When an isolated slab of 7 cation layers cleaved from bulk α-Al2O3 (corundum, R-3c) along the (0001) plane (indexed on a 4.8 × 4.8 × 13.0 Å cell, 2×2 cell, bare, doped with 1 Sc for Al per 78 Å² cell, dopants in the second cation layer) is calculated with r2SCAN on r2SCAN+rVV10 geometries (remark: not checked against measurements), the solution energy (taking up bixbyite Sc2O3 and giving off corundum) is 0.970 eV per Sc and the dopant-induced shift in the vacuum-level step ΔE_vac (dopant side minus far side) is -0.11 eV. When zinc blende AlN with Ca on 16.7% of the cation sites and Sn on 16.7% of the cation sites (stress-free, one quasi-random Al32Ca8Sn8N48 cell) is calculated with r2SCAN+rVV10, the average Bader charge per Al atom is 2.48 e, the average Bader charge per Sn atom is 1.95 e, the average Bader charge per Ca atom is 1.43 e and the average Bader charge per N atom is -2.22 e. When an O atom (in O3Ru; bonded to Ru) of reacted RuO4 (split into O3Ru (on Al) and O (on Al)) on bare (111)-oriented aluminum surface (coverage 0.91 per nm²) is calculated with PBEsol ΔSCF on r2SCAN+rVV10 geometries (remark: its lab check passed, but had no case like this; other products may be lower), the O 1s binding energy (referenced to the Fermi level, calibrated to one measured line) is 529.66 eV. When an O atom (bonded to 1 In, 1 Ga and 1 Zn at 1.84 to 2.26 Å) in non-crystalline In–Ga–Zn oxide with [In]:[Ga]:[Zn] = 1:4:1 (defect-free, quenched sample 5) is calculated with DFT-r2SCAN (remark: such values missed their lab check; a learned potential made the glass), the NQCC C_Q for ¹⁷O is 5.15 MHz and the quadrupolar asymmetry parameter η_Q is 0.39. When a single Ag adatom at a close-packed step of Pt(100) is calculated with transition-state theory on RPBE with r2SCAN+rVV10's prefactor (remark: the same calculation in r2SCAN+rVV10 missed its lab check on barriers), the rate constant k(25 °C) per path for descent of the step by hopping is 69000 s⁻¹, the rate constant k(100 °C) per path for descent of the step by hopping is 2.3e+06 s⁻¹, the rate constant k(250 °C) per path for descent of the step by hopping is 1.2e+08 s⁻¹ and the rate constant k(400 °C) per path for descent of the step by hopping is 1.1e+09 s⁻¹. When Ge_{Si}-Ge_{Si} in beta-silicon nitride (charge -1, spin 1/2, about C1 symmetry, nucleus: N with 2 Si at 1.65 to 1.68 Å and 1 Ge at 1.91 Å, 1.91 Å from the atom with the most spin) is calculated with r2SCAN on HSE06 geometries (remark: this charge is never the stable one), the e²Qq/h (¹⁴N) is -1.81 MHz and the net unpaired spin inside the atomic Voronoi polyhedron is 0.164 electrons. We ran DFT-r2SCAN on N diffusion along the symmetrical [1-10] tilt boundary (Σ = 3, (111) boundary plane) in face-centred cubic Cu (remark: this method missed its lab check) and found that its E_m(N_i) along [1-10] is 1.08 eV and its E_m(N_i) along [11-2] is 1.08 eV. When a Ga atom (neighbours O at 1.85, 1.86 and 1.91 Å; H at 1.55 Å; nearest metal Zn at 2.96 Å; 1.55 Å from the defect) at an O vacancy holding two H (charge 0; as one H on metal and a hydroxyl; the missing O was bonded to 2 In and 1 Ga; nearest metals Ga at 1.9 Å, In at 2.3 Å, In at 2.5 Å, Zn at 3.2 Å and Zn at 3.8 Å) in non-crystalline In–Ga–Zn oxide with [In]:[Ga]:[Zn] = 5:1:6 is calculated with HSE06 on r2SCAN geometries (remark: such values missed their lab check; a learned potential made the glass; it may ionize in a larger cell), the ⁷¹Ga quadrupolar coupling constant C_Q is -26.8 MHz and the quadrupolar asymmetry parameter η_Q is 0.35. When the reaction O(surface) + H2S(g) → S(surface) + H2O(g) on initially bare α-Al2O3(0001), after replacing 10.2 O per nm² by S (1.37 nm² cell) is calculated with RPA@PBEsol//r2SCAN+rVV10 (remark: not checked against measurements; a rebuilt layer, which a real surface needn't reach), the ΔE_r averaged over coverage from 0 to this value is 0.87 eV. We ran DFT-r2SCAN on an O atom (bonded to 1 In and 3 Zn; 3.52 Å from the defect) at an O vacancy holding one H (charge -1; as H on metal; the missing O was bonded to 1 In and 3 Zn; nearest metals Zn at 1.9 Å, Zn at 2.0 Å, Zn at 2.1 Å, In at 2.6 Å and Zn at 3.1 Å) in amorphous In-Zn-O with In:Zn = 1:5 (remark: such values missed their lab check; a learned potential made the glass; metals trap two of the electrons, and in HSE06 such forms are almost never as stable as charge +1) and found that its NQCC C_Q for ¹⁷O is -3.21 MHz and its quadrupolar asymmetry parameter η_Q is 0.89. When Re migration by the vacancy mechanism in Mo2C in Pbcn (on Mo's site, paired with a vacancy of Mo, axes a < c < b) is calculated with PBEsol on r2SCAN geometries (remark: not checked against measurements), the vacancy–solute binding energy, positive for attraction is 0.23 eV. We ran DFT-HSE06 on S on Ge's site next to interstitial O in diamond-cubic Ge in Fd-3m (at the measured lattice, charge +1, spin 1/2, about C1 symmetry, nucleus: S with 3 Ge at 2.34 to 2.47 Å, part of the defect, 2.88 Å from the atom with the most spin) and found that its quadrupole coupling constant (QCC) eQV_zz/h for sulfur-33 is 15.5 MHz, its electric field gradient asymmetry parameter is 0.40, its net unpaired spin inside the atomic Voronoi polyhedron is 0.083 electrons, its s-orbital spin population in the atom's PAW sphere is 0.029 electrons, its atomic p spin population ρ_p (PAW sphere) is 0.026 electrons and its d-orbital spin population in the atom's PAW sphere is 0.003 electrons.